Simulation summary

transition state of the gas-phase ligand exchange Rh(hfac)(CO)2 + Si2H6 → RhH(CO)2 + CF3C(O)CHC(CF3)OSiH2SiH3, singlet path, step 1 of 2; hfac: hexafluoroacetylacetonate by ωB97X-D3(BJ) => Rh-O internuclear distance for the bond broken in going from reactants to products 2.06 Å, bond order (Mayer) of the Rh–O bond broken on going from reactants to products 0.61, Si-H internuclear distance for the bond broken in going from reactants to products 1.64 Å, bond order (Mayer) of the Si–H bond broken on going from reactants to products 0.59, r(Rh–H) for the bond made in the reaction 1.70 Å, Mayer bond index of the Rh-H bond that the reaction creates 0.44
the gas-phase protolysis Rh(C2H4)2Cp + CH3C(O)OH → Rh(CH3C(O)O)(C2H4)2 + CpH by ωB97X-D3(BJ) => new Rh–O bond length in the first product 2.12 Å, Rh–O Mayer bond order in the first product (new bond) 0.81, Hirshfeld atomic charge of rhodium in product 1 0.38 e, H–C internuclear separation for the new bond in the second-listed product 1.11 Å, Mayer bond index for the H-C bond formed in the second product 0.92
gas-phase reaction Rh(CH3O)F5 + CH3OH → Rh(CH3O)2F4 + HF by ωB97X-D3(BJ) => new Rh–O bond length in the first product 1.94 Å, Rh–O Mayer bond order in the first product (new bond) 0.68, Hirshfeld atomic charge of rhodium in product 1 0.76 e, H–F internuclear separation for the new bond in the second-listed product 0.93 Å, Mayer bond index for the H-F bond formed in the second product 0.97